DFT results

Within HSE06-D3(BJ)//r²SCAN+rVV10, the reaction Mo(C6H6)* + H2 → Mo(H2)* + C6H6 (with the co-reactant's H-H bond parted) on amorphous Si3N4 with 4.3 NH2 and 4.3 NH per nm², carrying the product of Mo(C6H6)2 → Mo(C6H6)* + C6H6 (1.16 nm² surface unit cell) (remark: not checked against measurements; a higher saddle may lie on the way; a lower path may exist; a structure isn't fully relaxed; includes a rearrangement of the surface; its edge-sharing tetrahedra may be unusually reactive; its electronic state is in doubt; one patch of a glass that a learned potential made; the adsorbed molecule has a nearly broken bond; the precursor's own reaction is doubtful; the products lie above the transition state; the saddle may be that of another motion; the slab has a lower form) is found to have an activation barrier relative to the adsorbed state of 2.08 eV.
The reaction O-[C4H12NSi]* + Hf(OtBu)4 → O-Hf(OtBu)3* + [C4H12NSi]OtBu (Hf(OtBu)4 = tetrakis(tert-butoxo)hafnium) at a full inhibitor layer of bis(dimethylamino)dimethylsilane (bound by SiMe2(NMe2)2 + H* → SiC4H12N* + C2H7N; 1.7 per nm²), less one molecule per cell, on amorphous HfO<sub>2</sub> with 6.7 OH/nm² (1.19 nm² surface unit cell) was studied in ωB97M-V//r²SCAN+rVV10 (remark: not checked against measurements; crowded by its periodic images; from a constrained structure, not a true saddle; one patch of a glass that a learned potential made), where its activation barrier relative to the adsorbed state equals 1.35 eV.
Within RPBE//r²SCAN+rVV10, the reaction B2H6(g) → BH3* + BH3(g) (dissociative adsorption; one BH3 stays on the Ga atom) at the two atoms of one dimer (bare Si and bare Ga) on otherwise H-covered Si(001)-2×1 (2.36 nm² cell) (remark: r2SCAN+rVV10 missed its lab check on barriers; the products lie above the transition state; the saddle covers only part of the step) is found to have an E<sub>a</sub> from the adsorbed state of 0.34 eV, an apparent barrier referenced to separated reactants of 0.46 eV and an energetic span of the reaction path, desorption included (largest rise from any state to a later one) of 0.62 eV.
Within rev-vdW-DF2 on r²SCAN+rVV10 geometries, the reaction Si-N + H2O → Si-OH + H-N of one molecule with one Si-N bond in amorphous SiOCN with 11% H (modelled as Si40O40N18C10H14) (at one 1.76 Å bond picked as typical, with the attacked Si bonded to 2 O and 2 N, and the leaving N to 3 Si at angles of 119° and 124° to the bond) (remark: barely checked against measurements; the glass is a bond-switching model; probably about 0.2 eV too low, to judge by coupled cluster on molecules) is found to have an activation energy relative to the molecule's lowest-energy state next to the bond of 1.98 eV.
The reaction Si(nBu)(OH)3 → C4H11O3Si* + H* (by O-H scission; Si(nBu)(OH)3 = butyltrihydroxysilane) on amorphous Al<sub>2</sub>O<sub>3</sub> with 7.2 OH/nm² (1.11 nm² surface unit cell) was studied in optB88-vdW//r²SCAN+rVV10 (remark: r2SCAN+rVV10 missed its lab check on barriers; crowded by its periodic images; one patch of a glass that a learned potential made; the slab has a lower form), where its activation barrier relative to the adsorbed state equals 0.62 eV and its transition-state energy referenced to the reactants at infinite separation equals -1.49 eV.
Within r²SCAN on r²SCAN+rVV10 geometries, the reaction Si-Si + HF → Si-F + H-Si of one molecule with one Si-Si bond in H<sub>12</sub>Si<sub>108</sub> model of a-Si:H with 10% H (at one 2.43 Å bond picked for a low product, with the attacked Si bonded to 4 Si, and the leaving Si to 4 Si at angles of 62°, 91° and 119° to the bond) (remark: barely checked against measurements; a learned potential made the glass; other bonds change too; probably about 0.2 eV too low, to judge by coupled cluster on molecules; the highest of 2 saddles) is found to have an activation energy relative to the molecule's lowest-energy state next to the bond of 0.29 eV.
The reaction Hf(NEtMe)4 → Hf(NEtMe)3* + NEtMe* (Hf(NEtMe)4 = tetrakis(ethylmethylamido)hafnium) on amorphous WO3 with 4.1 OH per nm² (a model of tungsten's native oxide) (1.46 nm² cell) was studied in HSE06-D3(BJ)//r²SCAN+rVV10 (remark: r2SCAN+rVV10 missed its lab check on barriers; from a constrained structure, not a true saddle; one patch of a glass that a learned potential made), where its activation barrier relative to the adsorbed state equals 0.24 eV and its transition-state energy referenced to the reactants at infinite separation equals -1.58 eV.
Within RPBE//r²SCAN+rVV10, the reaction pyrrole → C4H4N* + H* (by C-H scission) on bare Mo(110) (1.12 nm² cell) (remark: r2SCAN+rVV10 missed its lab check on barriers) is found to have an activation barrier relative to the adsorbed state of 0.89 eV and a transition-state energy referenced to the reactants at infinite separation of 0.02 eV.
The etch step (*Si)SiCl3 + HCl(g) → *SiH + SiCl4(g) (HCl breaking the last Si-Si back bond; once the site has reacted with 2 HCl) on dimer-reconstructed Si(100)-(2×1) surface with each dimer atom capped by one Cl (surface unit cell of 1.18 nm²) was studied in HSE06-D3(BJ)//r²SCAN+rVV10 (remark: r2SCAN+rVV10 missed its lab check on barriers; a higher saddle may lie on the way; a lower path may exist; includes the strain of a crowded layer; other bonds change too), where its E<sub>a</sub> from the adsorbed state equals 1.79 eV, its energy of the TS referenced to the separated reactants equals 1.62 eV, its reverse barrier from the adsorbed products equals 3.40 eV and its effective barrier including desorption, defined as the largest rise from any state to a later state equals 1.81 eV.
The reaction H* + H* → H2(g) (recombinative desorption) at two top atoms that surface each other across a trough (Ga-H and N-H) on otherwise uncovered (10-10) surface of GaN (surface cell area 1.32 nm²) was studied in r²SCAN+rVV10 (remark: this method missed its lab check on barriers), where its activation barrier equals 1.40 eV, its reverse barrier from the adsorbed products equals 0.12 eV and its energetic span of the reaction path, desorption included (largest rise from any state to a later one) equals 1.44 eV.
The reaction O-Mg(C5H5)* + H2O → O-Mg(OH)* + CpH (co-reactant's ligand exchange; following O-H* + MgCp2 → O-Mg(C5H5)* + CpH; the grafted Mg is bonded to one O and one OH of the surface) on α-cristobalite SiO<sub>2</sub>(101) terminated by 4.9 non-geminal single silanol groups per nm² (surface cell area 1.63 nm²) was studied in ωB97M-V//r²SCAN+rVV10 (remark: r2SCAN+rVV10 missed its lab check on barriers), where its E<sub>a</sub> from the adsorbed state equals 0.87 eV, its apparent barrier referenced to separated reactants equals -0.12 eV, its reverse barrier from the adsorbed products equals 0.64 eV and its energetic span of the reaction path, desorption included (largest rise from any state to a later one) equals 0.92 eV.
The reaction N-H* + GaMe3 → N-GaMe2* + CH4 (first ligand exchange) on AlN(10-10), with one NH2 on each top Al and one H on each top N (0.93 nm² cell) was studied in rev-vdW-DF2//r²SCAN+rVV10 (remark: r2SCAN+rVV10 missed its lab check on barriers), where its activation energy E<sub>a</sub> measured from the adsorbed state equals 1.34 eV, its E(TS) − E(separated reactants) equals 0.46 eV and its reverse barrier from the adsorbed products equals 1.13 eV.
Within ωB97M-V//r²SCAN+rVV10, the reaction SiHCl(g) + H* → SiH2Cl* (insertion in a surface bond) at a surface Si atom on 4H-polytype SiC(11-20) covered by H (surface cell area 1.07 nm²) (remark: not checked against measurements) is found to have an E<sub>a</sub> from the adsorbed state of 0.46 eV, an apparent barrier referenced to separated reactants of -0.22 eV and an energy barrier of the reverse step of 1.69 eV.
Within rev-vdW-DF2//r²SCAN+rVV10, the reaction NMe2* → NMe* + CH3* (ligand's decomposition on a metal; following HNMe2 → NMe2* + H) on clean (111) surface of Ir (surface cell area 1.02 nm²) is found to have an activation barrier of 1.57 eV and an energy barrier of the reverse step of 1.87 eV.
The reaction GeH2(g) + Cl* → GeH2Cl* (insertion in a surface bond) at a surface Ge atom next to Si on Cl-covered Si(001)-2×1 (2.36 nm² cell) was studied in rev-vdW-DF2//r²SCAN+rVV10 (remark: not checked against measurements; a barrierless path may exist), where its E<sub>a</sub> from the adsorbed state equals 0.08 eV, its apparent barrier referenced to separated reactants equals -0.46 eV, its energy barrier of the reverse step equals 1.46 eV and its overall activation energy, largest rise from any state to a later one equals 0.08 eV.
Within optB88-vdW//r²SCAN+rVV10, the reaction Mo(C6H6)2 → C12H11Mo* + H* (by C-H scission) on bare ruthenium(0001) (1.01 nm² surface unit cell) (remark: r2SCAN+rVV10 missed its lab check on barriers; crowded by its periodic images; the adsorbed molecule has a nearly broken bond) is found to have an activation barrier relative to the adsorbed state of 1.15 eV.